Simulation summary

1. MgCd4Te5 [I-4m2]: r2SCAN+rVV10 and r2SCAN hole polaron mass 0.70 m_e
2. tetragonal CuAuAl2Te4 [I-4]: r2SCAN+rVV10 and r2SCAN hole polaron mass 0.53 m_e
3. orthorhombic Sr2MgCrN4 [Pmmn]: r²SCAN hole polaron mass 3.4 m_e
4. CuBS2 [I-42d]: r²SCAN hole polaron mass 1.0 m_e